DFT results

subsurface Cl_i in RuAl(100) (Al termination) (Cl areal density 1.4 nm⁻², energetically preferred site in the top 2.15 Å of the solid) was studied in RPBE on rescaled rev-vdW-DF2 geometries (remark: the same calculation in rev-vdW-DF2 missed its lab check on pure metals; a host atom moved far off its site), where its absorption energy (Cl taken from gaseous HCl minus ½ H2, negative if exothermic) equals 5.42 eV and its energy relative to Cl on the surface equals 7.10 eV.

Within RPBE on rescaled rev-vdW-DF2 geometries, subsurface interstitial O under the Al-terminated γ-TiAl(110) surface (indices of the four-atom cell, 1.5 O atoms/nm², most stable site 2.15 to 5 Å deep) (remark: the same calculation in rev-vdW-DF2 missed its lab check on pure metals) is found to have an absorption energy (O taken from gaseous H2O minus H2, negative if exothermic) of -0.56 eV and an energy relative to O on the surface of 0.92 eV.

Within r2SCAN+rVV10 on rescaled rev-vdW-DF2 geometries, subsurface N interstitial in Mo(110) (N areal density 1.8 nm⁻², energetically preferred site in the top 2.15 Å of the solid) (remark: the same calculation in rev-vdW-DF2 missed its lab check on pure metals) is found to have an absorption energy (N taken from gaseous NH3 minus 3/2 H2, negative if exothermic) of 0.79 eV and an energy relative to N on the surface of 1.77 eV.

subsurface N interstitial in Ir(100) (1.7 N atoms/nm², lowest-energy site 2.15–4.3 Å below the surface) was studied in rev-vdW-DF2 (remark: this method missed its lab check on pure metals; the real surface reconstructs, unlike this one), where its absorption energy (N taken from gaseous NH3 minus 3/2 H2, negative if exothermic) equals 3.61 eV and its energy relative to N on the surface equals 2.95 eV.

subsurface interstitial C under the Rh(111) surface (1.8 C atoms/nm², most stable site up to 2.15 Å deep) was studied in rev-vdW-DF2 (remark: this method missed its lab check on pure metals), where its absorption energy (C taken from gaseous CH4 minus 2 H2, negative if exothermic) equals 1.63 eV and its energy relative to C on the surface equals 0.25 eV.

oxygen interstitial in the subsurface region of tetragonal MoSi₂(112) (Si-terminated) (1.2 O atoms/nm², lowest-energy site 2.15–4.3 Å below the surface) was studied in rev-vdW-DF2 (remark: this method missed its lab check on pure metals), where its absorption energy (O taken from gaseous H2O minus H2, negative if exothermic) equals 2.46 eV and its energy relative to O on the surface equals 3.39 eV.

subsurface Cl interstitial in Ru(0001) (1.7 Cl atoms/nm², lowest-energy site 2.15–4.3 Å below the surface) was studied in rev-vdW-DF2 (remark: this method missed its lab check on pure metals; metastable, as a structure with a displaced host atom lies over 1 eV lower), where its absorption energy (Cl taken from gaseous HCl minus ½ H2, negative if exothermic) equals 7.32 eV and its energy relative to Cl on the surface equals 9.01 eV.

subsurface B_i in CoSi₂(111) (Si termination) (2.0 B atoms/nm², lowest-energy site 2.58–5.16 Å below the surface) was studied in RPBE on rescaled rev-vdW-DF2 geometries (remark: the same calculation in rev-vdW-DF2 missed its lab check on pure metals; the thin clean slab is slightly more stable with its upper planes slid), where its absorption energy (B taken from gaseous BH3 minus 3/2 H2, negative if exothermic) equals 1.16 eV and its energy relative to B on the surface equals 1.06 eV.

Within RPBE on rescaled rev-vdW-DF2 geometries, nitrogen interstitial in the subsurface region of tetragonal WSi₂(112) (Si-terminated) (N areal density 1.2 nm⁻², energetically preferred site in the top 2.15 Å of the solid) (remark: the same calculation in rev-vdW-DF2 missed its lab check on pure metals) is found to have an absorption energy (N taken from gaseous NH3 minus 3/2 H2, negative if exothermic) of 2.40 eV and an energy relative to N on the surface of 2.15 eV.

O at a subsurface interstitial site of Al-terminated θ-CuAl₂(001) (1.4 O atoms/nm², lowest-energy site 2.15–5 Å below the surface) was studied in r2SCAN+rVV10 on rescaled rev-vdW-DF2 geometries (remark: the same calculation in rev-vdW-DF2 missed its lab check on pure metals), where its absorption energy (O taken from gaseous H2O minus H2, negative if exothermic) equals -1.44 eV and its energy relative to O on the surface equals 0.83 eV.